r²SCAN predicts that VMnFeSi (space group F-43m) has a theoretical band gap of 0.0 eV. PBE+U gives Pb2Fe2O5 (space group I-4m2) a density of 6.48 g/cm³. Measurements on Pb2Fe2O5 (tetragonal) find a density of 8180 kg/m³, or 8.18 g/cm³. r2SCAN+rVV10 predicts that ordered Hg0.5Cd0.5Te (space group R3m, rhombohedral) has a volume of 35 Å³ per atom. r2SCAN+U gives VF2 (space group Pa-3, cubic) a spin polarisation of a current along its best direction of 0.0 %, a largest altermagnetic splitting of 0.00 eV, a mean altermagnetic splitting of 0.000 eV and a lead of the best altermagnetic order over the best other of -1.0 meV per magnetic atom.